Simulation summary

| Crystal | System | Method | Remark | Saturation density of molecules, until sites are exhausted or further molecules bind over 0.5 eV more weakly than the first [molecules per nm²] |
|---|---|---|---|---|
| amorphous Al2O3 with 7.2 OH/nm² | inhibitor layer of hexanethiol (bound by HexSH + OH* → C6H13S* + H2O), supercell area of 1.11 nm² | r2SCAN+rVV10 | this method missed its lab check on layers' densities and losses; one patch of a glass that a learned potential made; the slab has a lower form | 4.5 |